First-principles data

Within r²SCAN, Ba₂CaF₆ [Immm, orthorhombic] is found to have a mean electron mass of 0.54 electron masses.
NaMoO₃(IO₃) [P2₁, monoclinic] was studied in r²SCAN, where its mean electron mass equals 0.94 electron masses.
Within r²SCAN, ScGa(BO₃)₂ [R3̄, rhombohedral] is found to have a mean electron mass of 3.90 electron masses.
CaSb₂F₁₂ [C2, monoclinic] was studied in r2SCAN+rVV10, where its mean electron mass equals 0.85 electron masses.
Within r2SCAN+rVV10, AgBSe2 [P-1] is found to have a mean electron mass of 0.50 electron masses.
HgAlF₅ [Immm, orthorhombic] was studied in r²SCAN, where its mean electron mass equals 0.62 electron masses.
TlSc(BO₃)₂ [R3̄, rhombohedral] was studied in r²SCAN, where its mean electron mass equals 1.00 electron masses.
C₁₃H₉Cl₂N₅ [P1̄, triclinic] was studied in r2SCAN+rVV10, where its mean electron mass equals 5.70 electron masses.